Computed values

## a shorted capacitor of polar (Pca21) ZrO2 (001) between LaO-ended LaNiO3(001) electrodes, 8 cation planes thick, cubic perovskite LaNiO3 strained to fit the film, abrupt single-domain model, polarization counted from cubic fluorite, at the interface that the polarization points away from
r2SCAN+rVV10 results
remark: not checked against measurements; the electrode is strained by up to 5.7%; an electrode reconstructed
N_contacts/A for Zr(film)–O(electrode): 3.8 per nm²
d_min(Zr_film–O_electrode): 2.12 Å
mean contact distance between the film's zirconium and the electrode's oxygen atoms: 2.12 Å
N_contacts/A for O(film)–La(electrode): 15.0 per nm²
d_min(O_film–La_electrode): 2.41 Å
mean contact distance between the film's oxygen and the electrode's lanthanum atoms: 2.45 Å